Compound  Space group  Case  Functional  Remark  Result
hydroxylated (-111) surface of monoclinic HfO2 with 2.3 terminal and 2.3 bridging OH groups per nm²  -  C atom (in C13H17HfO; bonded to 3 H and O) of the adsorbed product of the step O-H* + Hf(MeCp)2Me(OMe) → O-Hf(MeCp)2(OMe)* + CH4, surface coverage 0.76 nm⁻²  PBEsol ΔSCF on r2SCAN+rVV10 geometries  not checked against measurements; the product may have lower forms  core-level C 1s binding-energy shift (relative to C bonded to 3 H and O in gaseous Hf(MeCp)2Me(OMe)) -0.52 eV
clean RuAl(110) surface  -  C atom (in C4H11NSi; bonded to 2 H, N and C; one of 2 alike) of reacted SiH3(NEt2) (split into C4H11NSi (on Al and Ru) and 2 × H (on Ru)), surface coverage 1.00 nm⁻²  r2SCAN ΔSCF on r2SCAN+rVV10 geometries  not checked against measurements; other products may be lower  core-level C 1s binding-energy shift (relative to C bonded to 2 H, N and C in gaseous SiH3(NEt2), after adding the adsorbate-free surface's work function) -1.23 eV; initial-state part of the C 1s shift (relative to C bonded to 2 H, N and C in gaseous SiH3(NEt2), after adding the adsorbate-free surface's work function) 1.04 eV; final-state (screening) part of the C 1s shift (relative to C bonded to 2 H, N and C in gaseous SiH3(NEt2), after adding the adsorbate-free surface's work function) -2.27 eV
adsorbate-free Rh (111) facet  -  C atom (in C5H5Mg; bonded to H, 2 C and Mg; one of 5 alike) of reacted MgCp2 (split into C5H5Mg (on Rh) and C5H5 (on Rh)), surface coverage 1.01 nm⁻²  r2SCAN ΔSCF on r2SCAN+rVV10 geometries  not checked against measurements; other products may be lower; a charge-transfer final state, so the main line may lie higher  core-level C 1s binding-energy shift (relative to C bonded to H, 2 C and Mg in gaseous MgCp2, after adding the adsorbate-free surface's work function) -0.68 eV; final-state (screening) part of the C 1s shift (relative to C bonded to H, 2 C and Mg in gaseous MgCp2, after adding the adsorbate-free surface's work function) -1.55 eV
(101) surface of α-cristobalite SiO2 with a single-silanol density of 4.9 nm⁻²  -  C atom (in a molecule with no bond to the surface; bonded to H, N and 2 C; one of 2 alike) of intact adsorbed SiH3(NiPr2), surface coverage 0.61 nm⁻²  PBEsol ΔSCF on r2SCAN+rVV10 geometries  not checked against measurements  core-level C 1s binding-energy shift (relative to C bonded to H, N and 2 C in gaseous SiH3(NiPr2)) 0.00 eV
bare non-crystalline InGaZnO4  -  C atom (in CH3; bonded to 3 H, and to O of the surface) of reacted AlMe2Cl (split into CH3AlCl (on O) and CH3 (on O)), surface coverage 0.86 nm⁻²  r2SCAN ΔSCF on r2SCAN+rVV10 geometries  not checked against measurements; one small patch, and a learned potential made the glass; other products may be lower  C 1s photoelectron binding-energy shift ΔEb, taking C bonded to 3 H and Al in gaseous AlCl(CH3)2 as zero 2.67 eV; initial-state part of the C 1s shift (relative to C bonded to 3 H and Al in gaseous AlMe2Cl) 3.31 eV; final-state (screening) part of the C 1s shift (relative to C bonded to 3 H and Al in gaseous AlMe2Cl) -0.64 eV
clean TiN(100) surface  -  C atom (bonded to 3 H and C) of intact adsorbed SiMe3(OEt), surface coverage 0.86 nm⁻²  RPBE ΔSCF on r2SCAN+rVV10 geometries  not checked against measurements; the hole is probably overscreened in this small cell  core-level C 1s binding-energy shift (relative to C bonded to 3 H and C in gaseous SiMe3(OEt), after adding the adsorbate-free surface's work function) -1.53 eV
p(2×2)-O/Ir(111) (0.25 ML, fcc hollow)  -  C atom (in C2H5; bonded to 2 H and C, and to O of the surface) of reacted GaEt3 (split into C2H5Ga (on Ir and O), C2H5 (on O) and C2H5 (on Ir)), surface coverage 0.98 nm⁻²  RPBE ΔSCF on r2SCAN+rVV10 geometries  not checked against measurements; other products may be lower  core-level C 1s binding-energy shift (relative to C bonded to 2 H, C and Ga in gaseous GaEt3, after adding the adsorbate-free surface's work function) 1.41 eV
Si(100)(2×1) with 0.5 ML OH and 0.5 ML H paired on each dimer, with OH confined to one side of the row  -  C atom (in C6H19N3Sn; bonded to 3 H and N; one of 6 alike) of reacted Sn(NMe2)4 (split into C6H19N3Sn (with H from the slab, on Si) and C2H6N (on Si)), surface coverage 0.85 nm⁻²  HSE06 ΔSCF on r2SCAN+rVV10 geometries  not checked against measurements; other products may be lower  C 1s core-electron binding energy shift (ΔCEBE) relative to C attached to 3 H and one N in gaseous Sn(N(CH3)2)4 -0.42 eV
adsorbate-free Ru (0001) facet  -  C atom (in C4CrO4; bonded to O and Cr; one of 2 alike) of reacted Cr(CO)6 (split into C4CrO4 (on Ru) and 2 × CO (on Ru)), surface coverage 0.99 nm⁻²  RPBE ΔSCF on r2SCAN+rVV10 geometries  not checked against measurements; other products may be lower  C 1s CLS with the bare substrate's work function added, vs. gaseous Cr(CO)6 (C site bonded to O and Cr) -3.19 eV
hydroxyl-covered (0001) face of alpha-Al2O3 bearing 15.3 bridged OH groups per square nanometre  -  C atom (bonded to 3 H and Al; one of 2 alike) of intact adsorbed AlMe2(OiPr), surface coverage 0.73 nm⁻²  r2SCAN ΔSCF on r2SCAN+rVV10 geometries  not checked against measurements  C 1s XPS chemical shift vs. gas-phase DMAI (its C bonded to 3 H and Al) -2.10 eV; initial-state part of the C 1s shift (relative to C bonded to 3 H and Al in gaseous AlMe2(OiPr)) -1.22 eV; final-state (screening) part of the C 1s shift (relative to C bonded to 3 H and Al in gaseous AlMe2(OiPr)) -0.88 eV
4H-SiC  P63mc  Si on C's site next to interstitial C, 4H polytype, charge 0, on the C site with 4 Si at 1.89 Å, atom: C with 4 Si at 1.90 to 1.92 Å, 3.3 Å from the defect  r2SCAN ΔSCF  such values missed their lab check  ΔEB(C 1s) relative to the same site in the perfect lattice 0.27 eV; C 1s core-level binding energy shift relative to the average over C sites in the perfect crystal 0.29 eV; initial-state contribution to the C 1s core-level shift relative to the same site in the perfect crystal 0.35 eV; core-hole screening component of the carbon 1s XPS chemical shift vs. the same crystallographic site in the defect-free crystal -0.08 eV
Mo(110), with half a layer of O in threefold hollows (2×1)  -  C atom (bonded to O and Ru, and to 3 Mo of the surface) of intact adsorbed tricarbonyl(2,3-dimethylbutadiene)ruthenium, coverage 0.89 per nm²  PBEsol ΔSCF on r2SCAN+rVV10 geometries  not checked against measurements; at best metastable, as a reacted form is lower  C 1s core-level shift (CLS), vacuum-referenced by adding the adsorbate-free surface's work function, from the C with bonded neighbors O and Ru in gaseous Ru(dmbd)(CO)3 -2.97 eV
4H-SiC(11-20) surface covered with nitrided SiO2  -  C atom (bonded to 4 Si at 1.88 to 1.89 Å; 6.8 Å into the 4H-SiC from the interface) in a stack  PBEsol ΔSCF on HSE06 geometries  atoms' shifts narrowly missed their lab check; one small model of the interface  C 1s binding energy shift relative to the average inside the 4H-SiC -0.01 eV; initial-state component of the C 1s BE shift (vs. mean BE inside the 4H-SiC) -0.01 eV; total minus initial-state C 1s core-level shift (both relative to the mean line inside the 4H-SiC) 0.00 eV
clean NiSi(010) surface (indexed in Pnma with b as the shortest axis)  -  C atom (in CF; bonded to F, and to 2 Si and Ni of the surface) of reacted CF2 (split into CF (on Ni and Si) and F (on Si)), surface coverage 0.89 nm⁻²  PBEsol ΔSCF on r2SCAN+rVV10 geometries  not checked against measurements; the thin slab distorts; the surface is metastable, as it has a lower form; other products may be lower  work-function-corrected C 1s binding energy shift vs. C with 2 bonded F neighbours in CF2 vapour (Φ of the adsorbate-free surface added) -8.81 eV
hydroxylated monoclinic ZrO2(-111), with 4.5 bridging OH per nm²  -  C atom (in C4H12NSi; bonded to 2 H, N and C; one of 2 alike) of the adsorbed product of the step O-H* + SiH2(NEt2)2 → O-SiH2(NEt2)* + HNEt2, coverage 0.75 per nm²  HSE06 ΔSCF on r2SCAN+rVV10 geometries  not checked against measurements; the product may have lower forms  core-level C 1s binding-energy shift (relative to C bonded to 2 H, N and C in gaseous SiH2(NEt2)2) -0.48 eV
bare (001) surface of C54-TiSi2  -  C atom (bonded to H and 2 C; one of 4 alike) of intact adsorbed benzotriazole, surface coverage 0.64 nm⁻²  r2SCAN ΔSCF on r2SCAN+rVV10 geometries  not checked against measurements; the thin slab distorts; the surface is metastable, as it has a lower form  core-level C 1s binding-energy shift (relative to C bonded to H and 2 C in gaseous benzotriazole, 1.38 and 1.41 Å from its heavy neighbours, after adding the adsorbate-free surface's work function) -1.88 eV; initial-state part of the C 1s shift (relative to C bonded to H and 2 C in gaseous benzotriazole, 1.38 and 1.41 Å from its heavy neighbours, after adding the adsorbate-free surface's work function) 0.19 eV; final-state (screening) part of the C 1s shift (relative to C bonded to H and 2 C in gaseous benzotriazole, 1.38 and 1.41 Å from its heavy neighbours, after adding the adsorbate-free surface's work function) -2.07 eV
adsorbate-free Cu (100) facet  -  C atom (bonded to H, N and C, and to Cu of the surface; one of 2 alike) of intact adsorbed pyridine, surface coverage 0.99 nm⁻²  PBEsol ΔSCF on r2SCAN+rVV10 geometries  not checked against measurements  core-level C 1s binding-energy shift (relative to C bonded to H, N and C in gaseous pyridine, after adding the adsorbate-free surface's work function) -1.76 eV
clean GaN(10-10) surface  -  C atom (in C4H12NSi; bonded to 3 H and Si; one of 2 alike) of reacted SiMe3(NMe2) (split into C4H12NSi (on Ga and N) and CH3 (on Ga)), surface coverage 1.01 nm⁻²  r2SCAN ΔSCF on r2SCAN+rVV10 geometries  not checked against measurements; other products may be lower  ΔEB(C 1s) relative to C bound to one Si and 3 H in gaseous (CH3)3SiN(CH3)2 -0.33 eV; C 1s core-electron binding-energy shift excluding final-state relaxation, relative to C coordinated by 3 H and Si in gas-phase SiMe₃(NMe₂) 1.00 eV; C 1s final-state shift relative to C bonded to 3 H and Si in gas-phase DMATMS -1.33 eV
bare NiAl(110)  -  C atom (bonded to H and 2 C, and to Ni of the surface; one of 2 alike) of intact adsorbed thiophene, coverage 1.08 per nm²  r2SCAN ΔSCF on r2SCAN+rVV10 geometries  not checked against measurements  core-level C 1s binding-energy shift (relative to C bonded to H and 2 C in gaseous thiophene, after adding the adsorbate-free surface's work function) -1.23 eV; initial-state part of the C 1s shift (relative to C bonded to H and 2 C in gaseous thiophene, after adding the adsorbate-free surface's work function) 1.86 eV; final-state (screening) part of the C 1s shift (relative to C bonded to H and 2 C in gaseous thiophene, after adding the adsorbate-free surface's work function) -3.09 eV
beta-trisilicon tetranitride  -  silicon-site germanium paired with silicon-site carbon, charge 0, atom: C with 4 N at 1.50 to 1.56 Å, part of the defect  r2SCAN ΔSCF  such values missed their lab check  ΔEB(C 1s) relative to C_Si (q = 0) 0.01 eV; initial-state component of the C 1s XPS chemical shift, referenced to carbon substituting for silicon in the 0 charge state -0.01 eV; core-hole screening contribution to the C 1s binding-energy shift with respect to substitutional C_Si with charge 0 0.02 eV
hydroxylated MgO(111), with 13.1 bridging OH per nm²  -  C atom (in C5H5Mg; bonded to H, 2 C and Mg; one of 5 alike) of the adsorbed product of the step O-H* + MgCp2 → O-Mg(C5H5)* + CpH, coverage 1.09 per nm²  r2SCAN ΔSCF on r2SCAN+rVV10 geometries  not checked against measurements; the product may have lower forms  C 1s XPS chemical shift vs. C bonded to H, 2 C and Mg in gaseous Cp2Mg -2.58 eV; initial-state part of the C 1s shift (relative to C bonded to H, 2 C and Mg in gaseous MgCp2) -1.86 eV; final-state (screening) part of the C 1s shift (relative to C bonded to H, 2 C and Mg in gaseous MgCp2) -0.72 eV
bare CoSi2(111), ending in a Si-Co-Si trilayer  -  C atom (in C8H21N2Si; bonded to 3 C and N; C-C 1.52 to 1.53 Å, C-N 1.52 Å) of reacted SiH2(NHtBu)2 (split into C8H21N2Si (on Co and Si) and H (on Co and Si)), coverage 0.91 per nm²  RPBE ΔSCF on r2SCAN+rVV10 geometries  not checked against measurements; other products may be lower  core-level C 1s binding-energy shift (relative to C bonded to N and 3 C in gaseous SiH2(NHtBu)2, after adding the adsorbate-free surface's work function) -0.16 eV
bare W(110)  -  C atom (bonded to 3 H and Si; one of 5 alike) of intact adsorbed SiMe3(NHSiMe3), coverage 0.88 per nm²  r2SCAN ΔSCF on r2SCAN+rVV10 geometries  not checked against measurements; at best metastable, as a reacted form is lower; the hole is probably overscreened in this small cell; a charge-transfer final state, so the main line may lie higher  core-level C 1s binding-energy shift (relative to C bonded to 3 H and Si in gaseous SiMe3(NHSiMe3), after adding the adsorbate-free surface's work function) 0.35 eV; final-state (screening) part of the C 1s shift (relative to C bonded to 3 H and Si in gaseous SiMe3(NHSiMe3), after adding the adsorbate-free surface's work function) -1.36 eV
(2×1)-reconstructed Si0.5Ge0.5(100) with each dimer atom capped by a single H  -  C atom (in C2H5O; bonded to 2 H, O and C) of reacted MeCHO (turned into C2H5O (with H from the slab, on Si)), surface coverage 0.82 nm⁻²  HSE06 ΔSCF on r2SCAN+rVV10 geometries  not checked against measurements; one random arrangement of the alloy; other products may be lower  core-level C 1s binding-energy shift (relative to C bonded to H, O and C in gaseous MeCHO) -3.28 eV